Formula & Space group & Case & Functional & Remark & Result \\
\hline
GaN(0001) (initially 0.75 ML NH2 + 0.25 ML NH3 filling the Ga top sites) with 2.9 Cl atoms per nm² in place of NH2 & - & 1.05 nm² slab cell & RPBE//r²SCAN+rVV10 & the polar slab has an unscreened field & ΔE_vac vs. the unmodified surface (referenced to the potential deep in the slab) 0.70 eV \\
scission of surface-bound Hf(HI)NI into surface-bound HfNI and HI on the Hf/N termination of HfN(100) & - & - & harmonic transition-state theory on rev-vdW-DF2 & this method missed its lab check on barriers; a lower path, on which other bonds change too, may exist; freeing the products takes more than this barrier; the saddle is mainly another motion than the bond's breaking; a reactant or product has no intact minimum & log10 of the forward rate constant in s⁻¹ at 200 °C 8.7; log10 of the forward rate constant in s⁻¹ at 300 °C 9.4; log10 of the forward rate constant in s⁻¹ at 400 °C 9.8 \\
amorphous-phase TiSi2O6 & - & one NH3 molecule, lowest-energy site in one cell, centered 2.3 Å from the nearest atom of the pristine glass, shortest contact H–O 1.78 Å & rev-vdW-DF2 on r²SCAN+rVV10 geometries & not checked against measurements; a learned potential made the glass; bonds of the glass change; counted from a lower form of the glass & solution energy E_sol (gas-phase reference, negative = bound) -1.22 eV \\
WC (tungsten carbide) & No. 187 & WC-type, [2-1-10] tension under a constant hydrostatic pressure of 8 GPa, other stress components relaxed, stress and strain relative to the hydrostatic state & r²SCAN & - & ε_trans (⊥ load, ⊥ [0001]) at ε_axial = +15% -4.8 %; ε_trans (⊥ load, ⊥ [0001]) at ε_axial = +17.5% -5.6 %; ε_trans (⊥ load, ⊥ [0001]) at ε_axial = +20% -6.5 %; ε_trans (⊥ load, ⊥ [0001]) at ε_axial = +22.5% -7.8 %; ε_trans (⊥ load, ⊥ [0001]) at ε_axial = +25% -9.2 %; ε_trans (⊥ load, ⊥ [0001]) at ε_axial = +27.5% -10.6 % \\
monoclinic HfO2(001) after fluorination, with 7.6 F atoms/nm² in bridge sites & - & surface Hf atom (bonded to 4 O and 2 F, and to O of the adsorbate; 1.0 Å below the adsorbate-free surface's top heavy atom) beside intact adsorbed iPrOH, coverage = 0.95/nm2 & HSE06 ΔSCF on r²SCAN+rVV10 geometries & its lab check passed, but had no case like this; one of several forms of this termination; the surface is metastable, as it has a lower form; its calibration, in a metal, may not carry over; less sure for a transition metal in a compound & binding energy E_b of the hafnium 4f7/2 level with respect to the vacuum level of the surface without adsorbates (calibrated to one measured line) 22.73 eV \\
interstitial H in amorphous In-Sn oxide (In:Sn = 5:1) & - & - & r²SCAN & a learned potential made the glass; not checked against measurements; the RPA puts such levels lower in energy & between-sample standard deviation of the +1/-1 thermodynamic transition level, with each charge state at its energetically most favorable site and the -1 state restricted to the hydride 0.13 eV \\
rutile titanium dioxide & - & rhodium replacing titanium, charge 0, spin 1/2, about C2h symmetry, nucleus: O with 3 Ti at 1.94 to 1.98 Å, 4.08 Å from the atom with the most spin, mean of 4 alike, the higher in isotropic coupling's size of 2 such & r²SCAN on HSE06 geometries & in a test radical the isotropic part was over 25% off the all-electron value & isotropic hyperfine parameter a for ¹⁷O -1.00 MHz; uniaxial hyperfine constant b of the oxygen-17 nucleus (A∥ = a + 2b) -0.92 MHz \\
SiO2(101) surface (α-cristobalite) bearing 4.9 OH/nm² as single silanols & - & reaction O-H* + O-WF5* → (O)2WF4* + HF (later ligand exchange; following O-H* + WF6 → O-WF5* + HF; the grafted W is bonded to one O of the surface), in-plane supercell area 1.63 nm² & RPBE//r²SCAN+rVV10 & not checked against measurements & overall reaction energy, products separated 0.68 eV; energy change of reaction to the separated products at the most favorable site identified 0.60 eV; reaction energy, final state = products on the surface before desorption 1.47 eV; energy needed to release the adsorbed product into the gas phase -0.79 eV \\
second transition state in the aqueous cleavage of the Si-H bond of Si(OH)3-H by NH2O⁻ & - & 3 further explicit waters, etchant at 1 mol/L, associative path; at this point: Si-H breaks & ωB97M-V/SMD//B3LYP-D4 & - & bond order (Wiberg) of the Si–H linkage to the departing fragment 0.22; q_IAO(central Si) 1.82 e; IAO partial charge of the leaving hydrogen atom -0.47 e \\
Si0.5Ge0.5(100)-(2×1), with one H on each dimer atom & - & etch step (*Ge)2(*SiH)Ge• + Cl2(g) → (*Ge)2(*SiH)GeCl + Cl(g) (the dangling bond taking Cl from Cl2), 1.22 nm² cell & HSE06-D3(BJ)//r²SCAN+rVV10 & not checked against measurements; one random arrangement of the alloy; without the halogen atom's spin-orbit coupling & adsorption energy E_ads before reaction (negative = exothermic) -0.32 eV \\
B3 aluminum arsenide & - & fluorine interstitial, q = -1 & HSE06 & - & F self-force constant along the softest principal axis 3.5 eV/Å²; on-site force constant of F along the intermediate principal axis 5.7 eV/Å²; largest eigenvalue of the on-site force-constant matrix of F 5.8 eV/Å² \\
Ta (tantalum) & No. 229 & randomly distributed F interstitials, 3.0 defects per 100 lattice sites & PBEsol & - & smallest nearest-neighbour separation between fluorine atoms 2.27 Å; minimum F–Ta nearest-neighbor distance 2.05 Å; smallest nearest-neighbour separation between tantalum atoms 2.59 Å \\
GaN:Zn,Ge (4.17 and 4.17 cat%, respectively), layered hexagonal structure with the layers fixed flat & - & fully relaxed Ga44Zn2Ge2N48 supercell, one special quasi-random structure & r²SCAN+rVV10 & not checked against measurements & relative energy with respect to the wurtzite phase 480.5 meV per formula unit \\
the reaction IrCp(CO)2* + O* → IrCp(CO)* + CO2* on Ir(111) precovered with 7.4 O per nm² & - & 1.61 nm² cell & harmonic transition-state theory on RPBE//rev-vdW-DF2 & the barrier may be far too high, as the path may not begin at the reactant's lowest pose; may be too fast, as any rise to the separated fragments isn't counted & log10 k_fwd (s⁻¹ per site, unit coverages) at 200 °C 0.5; log10 k_fwd (s⁻¹ per site, unit coverages) at 300 °C 2.7; log10 k_fwd (s⁻¹ per site, unit coverages) at 400 °C 4.2 \\
a-InGaZnO4 (6.9 OH/nm²) & - & reaction O-SiMe2(NMe2)* + H2O → O-SiMe2(OH)* + HNMe2 (co-reactant's ligand exchange; following O-H* + SiMe2(NMe2)2 → O-SiMe2(NMe2)* + HNMe2; the grafted Si is bonded to one O of the surface), A_cell = 1.16 nm² & r²SCAN+rVV10 & one patch of a glass that a learned potential made & zero-point correction to the activation barrier (from an intermediate) -0.06 eV; ZPE correction to the TS energy (relative to separated reactants) 0.09 eV; ZPE correction to E_ads (before reaction) 0.11 eV; zero-point contribution to the reaction energy, with reactants and products each at infinite separation 0.16 eV \\
pristine (111) facet of Rh & - & ordered monolayer of the amine C12H27N (R-NH2 → RNH2*, R = dodecyl), areal density 4.6 nm⁻², 2-molecule supercell & optB88-vdW on rev-vdW-DF2 geometries & not checked against measurements; noisy by about 0.05 eV & WF of the uncoated surface 5.47 eV \\
amorphous In-Ga oxide (In:Ga = 1:1) & - & O atom (neighbours In at 2.04 Å (which has 5 O), In at 2.05 Å (5 O), In at 2.22 Å (5 O); 2.55 Å from the defect) at an O vacancy holding one H (charge -1; as H on metal; the missing O was bonded to 3 In and 1 Ga; nearest metals In at 1.6 Å, Ga at 1.7 Å, In at 2.4 Å, In at 2.4 Å and Ga at 3.6 Å) & r²SCAN & such values missed their lab check; a learned potential made the glass; metals trap two of the electrons, and in HSE06 such forms are almost never as stable as charge +1; the sign means little, as η is near 1 & ¹⁷O quadrupole coupling C_Q (eQV_zz/h) 3.34 MHz; electric field gradient asymmetry parameter 0.96 \\
diamond (Fd-3m) with Ge on 3.12% of the C sites (5.5×10²¹ cm⁻³) & - & periodic array of neutral dopants, at the undoped r2SCAN lattice, no spin-orbit coupling & LAK on r²SCAN geometries & the same calculation in HSE06 missed its lab check & theoretical E_g(doped) − E_g(undoped), taken between host-like band edges -0.380 eV \\
PH3* dissociation to PH2* + H* over the hexagonal MoSi2(10-11) surface with Si termination & - & - & harmonic transition-state theory on r²SCAN+rVV10//rev-vdW-DF2 & the same calculation in rev-vdW-DF2 missed its lab check on barriers & log10 of the forward rate constant in s⁻¹ at 200 °C 8.4; log10 of the forward rate constant in s⁻¹ at 300 °C 9.1; log10 of the forward rate constant in s⁻¹ at 400 °C 9.7; log10 of the reactive uptake coefficient per gas-surface collision at T = 300 °C 0.0 \\
BN (boron nitride) & No. 216 & complex formed by carbon replacing boron and a boron vacancy, charge +1, spin 3/2, about Cs symmetry, nucleus: B with 4 N at 1.53 to 1.57 Å, 3.08 Å from the atom with the most spin, mean of 2 alike & HSE06 & in a test radical the isotropic part was over 25% off the all-electron value & smallest-magnitude principal value of the ¹¹B hyperfine tensor -4.15 MHz; ¹¹B principal hyperfine component A_2 (intermediate in magnitude) -6.98 MHz; principal ¹¹B hyperfine coupling constant with the largest absolute value -7.61 MHz; core-polarization correction to the ¹¹B Fermi-contact hyperfine coupling 0.60 MHz \\
Si(100)(2×1)-I, one I atop each dimer atom & - & etch step (*Si)2(*SiI)SiI + Br(g) → (*Si)2SiIBr + *SiI• (Br• breaking the Si-Si dimer bond), 1.18 nm² slab cell & HSE06-D3(BJ)//r²SCAN+rVV10 & not checked against measurements; a ligand bridges two atoms, which the equation doesn't show; includes the strain of a crowded layer; without the halogen atom's spin-orbit coupling & ΔE_rxn (separated reactants → product) 0.13 eV \\
hydroxylated hexagonal La2O3(0001) (10.0 OH/nm²) & - & C atom (in C4H13HfN2O; bonded to 3 H and N; one of 4 alike) of the adsorbed product of the step O-Hf(NMe2)3* + H2O → O-Hf(NMe2)2(OH)* + HNMe2 (earlier: Hf(NMe2)4 binds at O-H and loses NMe2 as HNMe2), coverage = 0.83/nm2 & r²SCAN+rVV10 & one of several forms of this termination; the surface is metastable, as it has a lower form; the product may have lower forms & shortest C–H bond length 1.09 Å; longest C-H bond distance 1.11 Å; r(C-N) 1.45 Å; height relative to the topmost heavy atom of the surface before adsorption 2.3 Å \\
the aqueous cleavage of the Ge-O bond of Ge(OH)3-OSiH3 (a cluster model of SiGe's oxide) by water & - & 1 further explicit water, in pure water, associative path & DLPNO-CCSD(T)/CBS//B3LYP-D4 plus ωB97M-V/SMD solvation & this method missed its lab check & largest free energy barrier at 25 °C measured from the reactants or any preceding minimum 97.8 kJ/mol; decadic logarithm of the Eyring–Polanyi rate per bond in s⁻¹ at 25 °C in neat water -4.3 \\
monoclinic zirconia & No. 14 & complex formed by fluorine replacing oxygen and nitrogen replacing oxygen, charge +1, spin 1/2, on the O site with 3 Zr at a mean 2.09 Å and the O site with 3 Zr at a mean 2.09 Å, about C1 symmetry, nucleus: Zr with 5 O at 2.05 to 2.22 Å, 1 N at 2.13 Å and 1 F at 2.35 Å, 2.13 Å from the atom with the most spin & HSE06 & this charge is never the stable one; the sign means little, as η is near 1 & quadrupole interaction constant eQV_zz/h for zirconium-91 -41.2 MHz; asymmetry parameter η 0.95 \\